Relaxed structures from a DFT study of interstitial Be at the Ga core of the 30° Shockley partial in GaAs (F-43m)

They can include metastable forms and reference structures, such as a clean host or a free molecule. Learned potentials proposed many of the starting structures, and made any amorphous part.

The defect in the perfect supercell (As288BeGa288), relaxed in r2SCAN:
577
Lattice="20.8284 -19.6372 0 20.8284 19.6372 0 0 0 16.0337" pbc="T T T"
As 20.83 -17.183 0.002
Ga 23.144 -16.365 0.001
As 16.2 -13.91 0.002
As 23.143 -13.911 0.002
Ga 18.514 -13.092 0.002
Ga 25.458 -13.093 0.001
As 11.571 -10.635 0.002
As 18.513 -10.638 0.002
As 25.458 -10.638 0.002
Ga 13.886 -9.817 0.002
Ga 20.826 -9.82 0.003
Ga 27.772 -9.819 0.002
As 13.885 -7.363 0.002
As 20.821 -7.365 0.004
As 27.775 -7.364 0.002
Ga 9.258 -6.545 0.001
Ga 16.199 -6.546 0.002
Ga 23.132 -6.546 0.008
Ga 30.092 -6.546 0.01
As 9.258 -4.091 0.001
As 16.2 -4.092 0.001
As 23.137 -4.091 0.005
As 30.084 -4.09 0.003
As 37.039 -4.099 0.005
Ga 4.63 -3.273 0.001
Ga 11.572 -3.273 0.001
Ga 18.514 -3.273 0.002
Ga 25.45 -3.272 0.008
Ga 32.403 -3.279 0.01
As 4.63 -0.818 0.001
As 11.573 -0.819 0.001
As 18.515 -0.82 0.001
As 25.456 -0.817 0.004
As 32.401 -0.821 0.002
As 39.344 -0.82 0.001
Ga 0.001 -0.001 0.001
Ga 6.944 0 0.001
Ga 13.887 -0.001 0.001
Ga 20.829 0 0.002
Ga 27.768 0.007 0.008
Ga 34.715 0 0.001
As 6.944 2.454 0.002
As 13.887 2.453 0.001
As 20.829 2.454 0.001
As 27.77 2.46 0.004
As 34.715 2.455 0.002
Ga 9.259 3.273 0.001
Ga 16.202 3.27 0.002
Ga 23.143 3.273 0.001
Ga 30.082 3.283 0.008
Ga 37.029 3.273 0.002
As 9.26 5.727 0.001
As 16.203 5.723 0.002
As 23.144 5.727 0.001
As 30.084 5.735 0.004
Ga 11.576 6.543 0.003
Ga 18.516 6.546 0.001
Ga 25.457 6.547 0.001
Ga 32.4 6.549 0.003
As 11.583 8.994 0.005
As 18.515 9 0
As 25.458 9.001 0.001
Ga 13.889 9.847 0
Ga 20.829 9.818 0.001
Ga 27.771 9.82 0.001
As 20.834 12.272 0.002
As 27.773 12.274 0.001
Ga 16.174 13.079 0.001
Ga 23.146 13.092 0.002
As 23.145 15.546 0.001
Ga 18.519 16.361 0.004
Ga 19.672 -16.365 2.005
As 19.672 -13.91 2.006
As 26.616 -13.91 2.005
Ga 15.043 -13.091 2.006
Ga 21.986 -13.092 2.006
As 15.042 -10.637 2.006
As 21.986 -10.637 2.006
As 28.931 -10.637 2.005
Ga 10.414 -9.817 2.006
Ga 17.356 -9.819 2.006
Ga 24.3 -9.819 2.006
As 10.414 -7.363 2.006
As 17.354 -7.365 2.006
As 24.3 -7.364 2.006
As 31.251 -7.363 2.011
Ga 33.575 -6.558 1.972
Ga 12.728 -6.545 2.006
Ga 19.666 -6.546 2.008
Ga 26.615 -6.546 2.006
As 5.788 -4.09 2.005
As 12.729 -4.091 2.005
As 19.669 -4.092 2.007
As 26.614 -4.091 2.007
As 33.559 -4.099 2.011
Ga 8.102 -3.272 2.005
Ga 15.043 -3.274 2.005
Ga 21.982 -3.272 2.008
Ga 28.928 -3.273 2.007
Ga 35.872 -3.275 2
As 1.159 -0.819 2.005
As 8.102 -0.818 2.005
As 15.044 -0.82 2.005
As 21.985 -0.818 2.006
As 28.928 -0.818 2.007
As 35.872 -0.82 2.005
Ga 3.473 0 2.005
Ga 10.416 0 2.005
Ga 17.358 -0.003 2.005
Ga 24.298 0.001 2.007
Ga 31.243 -0.001 2.006
Ga 38.186 -0.001 2.005
As 3.473 2.454 2.006
As 10.416 2.454 2.005
As 17.36 2.451 2.005
As 24.299 2.456 2.006
As 31.242 2.455 2.006
As 38.186 2.454 2.005
Ga 5.787 3.272 2.005
Ga 12.731 3.27 2.006
Ga 19.672 3.272 2.005
Ga 26.612 3.276 2.008
Ga 33.557 3.273 2.006
As 12.732 5.723 2.006
As 19.674 5.726 2.004
As 26.613 5.73 2.007
As 33.557 5.728 2.006
Ga 8.102 6.545 2.005
Ga 15.044 6.548 2.002
Ga 21.987 6.545 2.005
Ga 28.927 6.551 2.008
As 15.044 9.002 1.998
As 21.988 9 2.004
As 28.928 9.004 2.006
Ga 10.417 9.819 2
Ga 17.358 9.819 2.004
Ga 24.301 9.819 2.005
As 17.355 12.272 1.998
As 24.305 12.274 2.004
Ga 19.669 13.09 2.002
Ga 26.617 13.093 2.005
As 19.677 15.545 2.006
Ga 21.989 16.364 2.006
As 20.83 -17.183 4.009
Ga 23.144 -16.365 4.009
As 16.2 -13.91 4.01
As 23.144 -13.91 4.01
Ga 18.514 -13.092 4.01
Ga 25.458 -13.092 4.009
As 11.571 -10.636 4.01
As 18.514 -10.637 4.01
As 25.458 -10.637 4.01
Ga 13.885 -9.818 4.01
Ga 20.828 -9.819 4.009
Ga 27.773 -9.819 4.009
As 13.884 -7.364 4.01
As 20.826 -7.365 4.01
As 27.773 -7.364 4.01
Ga 9.258 -6.545 4.01
Ga 16.197 -6.546 4.01
Ga 23.14 -6.546 4.009
Ga 30.089 -6.546 4.008
As 9.258 -4.091 4.01
As 16.199 -4.092 4.01
As 23.142 -4.091 4.011
As 30.086 -4.091 4.011
As 37.031 -4.093 4.005
Ga 4.632 -3.272 4.009
Ga 11.572 -3.273 4.01
Ga 18.512 -3.273 4.011
Ga 25.456 -3.272 4.011
Ga 32.402 -3.276 4.008
As 4.631 -0.818 4.009
As 11.573 -0.819 4.01
As 18.514 -0.819 4.01
As 25.457 -0.818 4.011
As 32.4 -0.82 4.01
As 39.344 -0.819 4.009
Ga 0.001 -0.001 4.009
Ga 6.944 0 4.009
Ga 13.887 -0.003 4.01
Ga 20.828 0 4.01
Ga 27.771 0.001 4.011
Ga 34.715 -0.001 4.009
As 6.945 2.454 4.009
As 13.888 2.451 4.009
As 20.828 2.455 4.01
As 27.771 2.456 4.01
As 34.715 2.454 4.01
Ga 9.259 3.272 4.009
Ga 16.202 3.269 4.007
Ga 23.142 3.274 4.01
Ga 30.085 3.276 4.009
Ga 37.029 3.272 4.009
As 9.259 5.727 4.009
As 16.204 5.723 4.003
As 23.143 5.728 4.01
As 30.085 5.73 4.009
Ga 11.574 6.544 4.008
Ga 18.517 6.544 4.008
Ga 25.456 6.548 4.01
Ga 32.399 6.547 4.009
As 11.574 8.998 4.005
As 18.518 8.998 4.006
As 25.457 9.002 4.01
Ga 13.89 9.816 4.003
Ga 20.831 9.818 4.008
Ga 27.77 9.822 4.01
As 13.89 12.27 3.989
As 20.835 12.272 4.003
As 27.772 12.275 4.01
Ga 16.204 13.089 4.003
Ga 23.147 13.091 4.007
As 23.148 15.546 4.009
Ga 18.517 16.363 4.008
Ga 19.672 -16.365 6.013
As 19.672 -13.91 6.014
As 26.615 -13.91 6.013
Ga 15.043 -13.091 6.013
Ga 21.986 -13.092 6.013
As 15.042 -10.637 6.014
As 21.985 -10.638 6.013
As 28.93 -10.638 6.013
Ga 10.414 -9.817 6.014
Ga 17.356 -9.819 6.013
Ga 24.299 -9.82 6.013
As 10.414 -7.363 6.014
As 17.355 -7.364 6.013
As 24.296 -7.365 6.013
As 31.247 -7.367 6.01
Ga 12.728 -6.545 6.014
Ga 19.668 -6.546 6.013
Ga 26.61 -6.546 6.011
Ga 33.559 -6.547 5.985
As 5.788 -4.091 6.014
As 12.729 -4.091 6.014
As 19.67 -4.092 6.014
As 26.614 -4.091 6.015
As 33.562 -4.093 6.009
Ga 8.101 -3.273 6.014
Ga 15.043 -3.274 6.014
Ga 21.983 -3.273 6.013
Ga 28.93 -3.273 6.015
Ga 35.877 -3.274 6.01
As 1.16 -0.818 6.013
As 8.101 -0.819 6.014
As 15.044 -0.82 6.014
As 21.985 -0.818 6.014
As 28.928 -0.818 6.015
As 35.873 -0.819 6.013
Ga 3.474 0 6.013
Ga 10.415 -0.001 6.014
Ga 17.358 0 6.014
Ga 24.299 0.001 6.014
Ga 31.241 0.005 6.011
Ga 38.187 0 6.013
As 3.473 2.454 6.013
As 10.416 2.453 6.013
As 17.358 2.454 6.014
As 24.3 2.455 6.014
As 31.242 2.459 6.013
As 38.186 2.454 6.013
Ga 5.787 3.272 6.013
Ga 12.731 3.268 6.012
Ga 19.672 3.273 6.014
Ga 26.613 3.276 6.013
Ga 33.557 3.275 6.013
As 12.732 5.722 6.01
As 19.672 5.727 6.014
As 26.614 5.73 6.014
As 33.557 5.729 6.013
Ga 8.102 6.544 6.013
Ga 15.048 6.535 6.008
Ga 21.986 6.546 6.014
Ga 28.927 6.55 6.012
As 15.052 8.986 6.001
As 21.987 9 6.013
As 28.928 9.003 6.013
Ga 10.418 9.814 6.01
Ga 17.363 9.814 6.01
Ga 24.3 9.82 6.014
As 17.373 12.27 6.001
As 24.301 12.274 6.013
Ga 19.684 13.09 6.008
Ga 26.615 13.092 6.014
As 19.678 15.545 6.01
Ga 21.991 16.365 6.012
As 20.83 -17.183 8.018
Ga 23.144 -16.365 8.018
As 16.2 -13.909 8.018
As 23.143 -13.911 8.018
Ga 18.515 -13.091 8.018
Ga 25.457 -13.094 8.018
As 11.572 -10.635 8.018
As 18.513 -10.637 8.018
As 25.456 -10.639 8.017
Ga 13.886 -9.817 8.018
Ga 20.827 -9.82 8.017
Ga 27.77 -9.823 8.017
As 13.885 -7.363 8.018
As 20.823 -7.365 8.017
As 27.765 -7.367 8.016
Ga 9.257 -6.545 8.018
Ga 16.199 -6.546 8.018
Ga 23.135 -6.546 8.014
Ga 30.078 -6.55 8.004
As 9.258 -4.091 8.018
As 16.2 -4.092 8.018
As 23.139 -4.092 8.017
As 30.087 -4.092 8.021
As 37.041 -4.093 8.01
Ga 4.63 -3.273 8.018
Ga 11.572 -3.273 8.018
Ga 18.514 -3.273 8.018
Ga 25.453 -3.273 8.015
Ga 32.401 -3.264 8.004
As 4.63 -0.819 8.018
As 11.572 -0.819 8.018
As 18.515 -0.819 8.018
As 25.457 -0.818 8.018
As 32.4 -0.811 8.016
As 39.346 -0.818 8.017
Ga 0.003 0 8.017
Ga 6.944 -0.001 8.018
Ga 13.887 -0.001 8.018
Ga 20.829 0 8.018
Ga 27.77 0.005 8.015
Ga 34.717 0.003 8.017
As 6.944 2.453 8.018
As 13.887 2.453 8.018
As 20.829 2.454 8.018
As 27.77 2.459 8.017
As 34.715 2.457 8.017
Ga 9.258 3.27 8.018
Ga 16.201 3.271 8.018
Ga 23.143 3.273 8.018
Ga 30.083 3.281 8.014
Ga 37.03 3.274 8.018
As 9.258 5.724 8.017
As 16.201 5.726 8.018
As 23.143 5.728 8.018
As 30.085 5.734 8.017
Ga 11.575 6.536 8.015
Ga 18.515 6.545 8.018
Ga 25.457 6.547 8.018
Ga 32.4 6.549 8.017
As 11.577 8.989 8.01
As 18.516 8.999 8.018
As 25.458 9.001 8.018
Ga 13.898 9.789 8.005
Ga 20.83 9.819 8.018
Ga 27.771 9.82 8.018
As 13.931 12.241 7.953
As 20.831 12.273 8.018
As 27.772 12.274 8.018
Ga 16.232 13.09 8.005
Ga 23.144 13.091 8.018
As 23.145 15.546 8.018
Ga 18.525 16.364 8.015
Ga 19.675 -16.363 10.022
As 19.672 -13.909 10.022
As 26.611 -13.915 10.022
Ga 15.044 -13.089 10.022
Ga 21.986 -13.093 10.022
As 15.043 -10.635 10.022
As 21.983 -10.638 10.022
As 28.921 -10.647 10.022
Ga 10.414 -9.817 10.022
Ga 17.357 -9.818 10.022
Ga 24.297 -9.822 10.021
As 10.415 -7.363 10.022
As 17.356 -7.364 10.022
As 24.287 -7.367 10.019
As 31.231 -7.391 10.002
Ga 33.633 -6.599 9.956
Ga 12.729 -6.545 10.022
Ga 19.669 -6.546 10.022
Ga 26.595 -6.545 10.01
As 5.787 -4.091 10.022
As 12.729 -4.091 10.022
As 19.67 -4.091 10.022
As 26.607 -4.092 10.021
As 33.579 -4.071 10.002
Ga 8.101 -3.273 10.022
Ga 15.043 -3.273 10.022
Ga 21.984 -3.273 10.022
Ga 28.916 -3.263 10.015
Ga 35.894 -3.261 10.012
As 1.158 -0.819 10.022
As 8.101 -0.819 10.022
As 15.044 -0.819 10.022
As 21.986 -0.818 10.023
As 28.927 -0.81 10.021
As 35.879 -0.808 10.022
Ga 3.472 -0.002 10.022
Ga 10.415 -0.001 10.022
Ga 17.358 -0.001 10.023
Ga 24.3 0 10.023
Ga 31.236 0.019 10.01
Ga 38.193 0.005 10.022
As 3.471 2.452 10.022
As 10.416 2.453 10.022
As 17.358 2.453 10.022
As 24.3 2.455 10.023
As 31.241 2.468 10.019
As 38.189 2.459 10.022
Ga 5.785 3.268 10.022
Ga 12.73 3.271 10.022
Ga 19.672 3.273 10.022
Ga 26.613 3.276 10.022
Ga 33.559 3.278 10.021
As 12.73 5.725 10.022
As 19.672 5.727 10.022
As 26.614 5.729 10.022
As 33.558 5.731 10.022
Ga 8.098 6.536 10.023
Ga 15.044 6.545 10.023
Ga 21.986 6.546 10.022
Ga 28.928 6.549 10.022
As 15.044 9 10.025
As 21.987 9 10.022
As 28.928 9.003 10.022
Ga 10.41 9.793 10.012
Ga 17.358 9.818 10.022
Ga 24.3 9.819 10.022
As 17.357 12.273 10.025
As 24.301 12.274 10.022
Ga 19.672 13.091 10.023
Ga 26.615 13.092 10.022
As 19.674 15.545 10.023
Ga 21.988 16.363 10.022
As 20.828 -17.185 12.027
Ga 23.142 -16.369 12.027
As 16.203 -13.903 12.027
As 23.138 -13.916 12.027
Ga 18.517 -13.088 12.027
Ga 25.451 -13.103 12.027
As 25.444 -10.65 12.027
As 11.572 -10.635 12.027
As 18.515 -10.635 12.027
Ga 13.886 -9.818 12.027
Ga 20.828 -9.818 12.027
Ga 27.757 -9.849 12.03
As 13.885 -7.363 12.027
As 20.826 -7.364 12.027
As 27.695 -7.396 12.034
Ga 9.258 -6.545 12.026
Ga 16.199 -6.546 12.027
Ga 23.138 -6.545 12.027
As 9.258 -4.091 12.027
As 16.2 -4.092 12.027
As 23.14 -4.091 12.027
As 30.058 -4.072 12.034
As 37.031 -4.091 12.025
Ga 4.63 -3.273 12.026
Ga 11.572 -3.273 12.027
Ga 18.514 -3.273 12.027
Ga 25.453 -3.273 12.029
As 4.63 -0.819 12.027
As 11.572 -0.819 12.027
As 18.515 -0.819 12.027
As 25.458 -0.818 12.028
As 39.344 -0.819 12.027
As 32.404 -0.736 12.034
Ga 0.001 -0.002 12.027
Ga 6.944 -0.001 12.027
Ga 13.887 -0.001 12.027
Ga 20.829 0 12.027
Ga 27.77 0.005 12.029
Ga 34.737 0.024 12.03
As 6.944 2.453 12.027
As 13.887 2.453 12.027
As 20.829 2.454 12.027
As 27.77 2.458 12.027
As 34.722 2.472 12.027
Ga 9.258 3.271 12.027
Ga 16.201 3.272 12.026
Ga 23.143 3.273 12.027
Ga 30.084 3.278 12.027
Ga 37.037 3.282 12.027
As 9.258 5.725 12.027
As 16.201 5.726 12.027
As 23.143 5.728 12.026
As 30.085 5.732 12.027
Ga 11.573 6.543 12.027
Ga 18.515 6.546 12.026
Ga 25.457 6.547 12.027
Ga 32.4 6.548 12.027
As 11.572 8.997 12.024
As 18.515 9 12.026
As 25.458 9.001 12.026
Ga 13.89 9.811 12.037
Ga 20.829 9.819 12.026
Ga 27.771 9.82 12.026
As 20.83 12.273 12.027
As 27.772 12.274 12.026
Ga 16.208 13.09 12.037
Ga 23.143 13.091 12.026
As 23.145 15.546 12.027
Ga 18.516 16.363 12.027
Ga 29.994 -6.599 12.059
Ga 32.42 -3.169 12.059
As 13.895 12.266 12.134
Ga 32.512 -5.807 12.215
Ga 19.672 -16.366 14.031
As 19.671 -13.911 14.031
As 26.616 -13.911 14.031
Ga 15.044 -13.089 14.032
Ga 21.984 -13.094 14.032
As 15.043 -10.635 14.031
As 21.982 -10.639 14.032
As 28.933 -10.637 14.032
Ga 10.414 -9.817 14.031
Ga 17.357 -9.818 14.031
Ga 24.296 -9.823 14.034
As 10.415 -7.363 14.031
As 17.356 -7.364 14.031
As 24.283 -7.367 14.038
Ga 12.729 -6.545 14.031
Ga 19.669 -6.546 14.031
As 5.787 -4.091 14.031
As 12.729 -4.091 14.031
As 19.67 -4.092 14.031
As 26.603 -4.092 14.037
Ga 8.101 -3.273 14.031
Ga 15.043 -3.273 14.031
Ga 21.984 -3.273 14.032
Ga 28.91 -3.26 14.044
Ga 35.881 -3.28 14.038
As 1.159 -0.819 14.031
As 8.101 -0.819 14.031
As 15.044 -0.819 14.031
As 21.986 -0.819 14.031
As 28.926 -0.807 14.037
As 35.872 -0.822 14.032
Ga 3.473 0 14.031
Ga 10.415 -0.001 14.031
Ga 17.358 -0.001 14.031
Ga 24.3 0 14.032
Ga 38.186 -0.002 14.031
As 3.473 2.454 14.031
As 10.416 2.453 14.031
As 17.358 2.453 14.03
As 24.3 2.455 14.031
As 31.24 2.472 14.038
As 38.186 2.454 14.031
Ga 5.787 3.272 14.031
Ga 12.73 3.271 14.03
Ga 19.672 3.273 14.031
Ga 26.613 3.276 14.032
Ga 33.559 3.279 14.034
As 12.73 5.725 14.031
As 19.672 5.727 14.03
As 26.614 5.729 14.031
As 33.558 5.732 14.032
Ga 8.102 6.545 14.031
Ga 15.045 6.542 14.034
Ga 21.986 6.546 14.03
Ga 28.928 6.549 14.031
As 15.045 8.993 14.04
As 21.986 9 14.03
As 28.928 9.003 14.031
Ga 10.424 9.811 14.037
Ga 17.356 9.82 14.029
Ga 24.3 9.819 14.03
As 17.364 12.274 14.04
As 24.301 12.274 14.03
Ga 19.675 13.091 14.034
Ga 26.615 13.092 14.03
As 19.674 15.545 14.031
Ga 21.987 16.364 14.03
As 31.333 -7.371 14.092
Ga 26.589 -6.546 14.052
As 33.594 -4.175 14.092
Ga 31.235 0.024 14.052
Be 33.633 -6.603 14.165
As 13.856 12.294 15.972
